- a-InGaZnO$_{4}$ (low density, 5.24 g/cc), O atom (neighbours Ga at 2.00 Å (which has 5 O), Zn at 2.03 Å (5 O), Zn at 2.08 Å (4 O), In at 2.10 Å (4 O); 2.91 Å from the defect) at an O vacancy (charge +2; the missing O was bonded to 1 In, 1 Ga and 1 Zn; nearest metals In at 2.6 Å, Zn at 2.9 Å and Zn at 3.4 Å): DFT-r2SCAN (remark: such values missed their lab check; a learned potential made the glass; includes a lasting rearrangement of the glass) ¹⁷O quadrupole coupling constant (C_Q) -2.30 MHz, electric-field-gradient (EFG) asymmetry η 0.52
- amorphous multicomponent oxide with In, Ga and Zn cations in a mole ratio of 1:3:2, O atom (bonded to 1 In, 1 Ga and 1 Zn; 3.84 Å from the defect) at interstitial H (charge -1; as H on metal; nearest metals In at 1.8 Å, Zn at 2.2 Å, Zn at 2.9 Å, Zn at 2.9 Å and Ga at 3.1 Å): DFT-r2SCAN (remark: such values missed their lab check; a learned potential made the glass; usually not the lowest form at this charge; includes a lasting rearrangement of the glass) ¹⁷O quadrupole coupling constant (C_Q) 4.23 MHz, electric-field-gradient (EFG) asymmetry η 0.51
- amorphous In-Zn oxide (In:Zn = 1:1), O atom (bonded to 1 In and 2 Zn; 3.86 Å from the defect) at interstitial H (charge -1; as H on metal; nearest metals Zn at 1.7 Å, Zn at 1.8 Å, In at 2.2 Å, Zn at 3.3 Å and Zn at 3.3 Å): DFT-r2SCAN (remark: such values missed their lab check; a learned potential made the glass; usually not the lowest form at this charge; includes a lasting rearrangement of the glass) ¹⁷O quadrupole coupling constant (C_Q) 4.00 MHz, electric-field-gradient (EFG) asymmetry η 0.87
- amorphous multicomponent oxide with In, Ga and Zn cations in a mole ratio of 1:1:2, O atom (bonded to 1 In, 1 Ga and 2 Zn at 1.90 to 2.30 Å), pristine, quenched model 6: LAK on r²SCAN geometries (remark: such values missed their lab check; a learned potential made the glass) ¹⁷O quadrupole coupling constant (C_Q) 3.85 MHz
- amorphous multicomponent oxide with In, Ga and Zn cations in a mole ratio of 5:1:6, O atom (bonded to 3 In and 1 Zn; to 4 In and 1 Zn without the defect; 3.42 Å from the defect) at an O vacancy (charge +2; the missing O was bonded to 4 In; nearest metals In at 1.8 Å, In at 2.2 Å, In at 2.2 Å, In at 2.8 Å and In at 3.6 Å): HSE06 on r²SCAN geometries (remark: such values missed their lab check; a learned potential made the glass; includes a lasting rearrangement of the glass) ¹⁷O quadrupole coupling constant (C_Q) 1.85 MHz
- amorphous Ga2O3, O atom (bonded to 3 Ga; 3.66 Å from the defect) at an O vacancy holding one H (charge +1; as H on metal; the missing O was bonded to 3 Ga; nearest metals Ga at 1.8 Å, Ga at 1.9 Å, Ga at 2.4 Å, Ga at 3.3 Å and Ga at 3.6 Å): LAK on r²SCAN geometries (remark: such values missed their lab check; a learned potential made the glass) ¹⁷O quadrupole coupling constant (C_Q) 3.64 MHz
- amorphous multicomponent oxide with In, Ga and Zn cations in a mole ratio of 4:1:1, O atom (bonded to 3 In and 1 Ga at 1.96 to 2.27 Å), pristine, quenched model 3: r²SCAN with semicore states (remark: such values missed their lab check; a learned potential made the glass) ¹⁷O quadrupole coupling constant (C_Q) 2.10 MHz
- amorphous multicomponent oxide with In, Ga and Zn cations in a mole ratio of 1:1:4, O atom (bonded to 4 Zn at 1.89 to 2.08 Å), pristine, quenched model 4: DFT-r2SCAN (remark: such values missed their lab check; a learned potential made the glass) ¹⁷O quadrupole coupling constant (C_Q) 2.08 MHz, electric-field-gradient (EFG) asymmetry η 0.07
- amorphous multicomponent oxide with In, Ga and Zn cations in a mole ratio of 5:1:3, O atom (bonded to 2 In and 2 Zn; 3.16 Å from the defect) at an O vacancy holding one H (charge +1; as H on metal; the missing O was bonded to 3 In and 1 Zn; nearest metals In at 1.9 Å, In at 2.5 Å, In at 2.5 Å, Zn at 2.6 Å and In at 3.3 Å): DFT-r2SCAN (remark: such values missed their lab check; a learned potential made the glass; includes a lasting rearrangement of the glass) ¹⁷O quadrupole coupling constant (C_Q) -1.84 MHz, electric-field-gradient (EFG) asymmetry η 0.60
- amorphous multicomponent oxide with In, Ga and Zn cations in a mole ratio of 1:2:1, O atom (bonded to 1 In, 2 Ga and 1 Zn; to 1 In, 1 Ga and 1 Zn without the defect; 2.39 Å from the defect) at interstitial H (charge -1; as H on metal; nearest metals Ga at 1.7 Å, Zn at 1.7 Å, Ga at 2.5 Å, Zn at 2.7 Å and Ga at 3.0 Å): HSE06 on r²SCAN geometries (remark: such values missed their lab check; a learned potential made the glass; usually not the lowest form at this charge; includes a lasting rearrangement of the glass) ¹⁷O quadrupole coupling constant (C_Q) -2.62 MHz
- amorphous multicomponent oxide with In, Ga and Zn cations in a mole ratio of 2:1:1, O atom (bonded to 2 In and 1 Ga; to 2 In, 1 Ga and 1 Zn without the defect; 2.41 Å from the defect) at an O vacancy (charge +2; the missing O was bonded to 1 In, 2 Ga and 1 Zn; nearest metals Ga at 2.1 Å, Ga at 2.2 Å, In at 2.7 Å, Ga at 3.0 Å and Zn at 3.1 Å): DFT-r2SCAN (remark: such values missed their lab check; a learned potential made the glass; includes a lasting rearrangement of the glass) ¹⁷O quadrupole coupling constant (C_Q) 5.21 MHz, electric-field-gradient (EFG) asymmetry η 0.52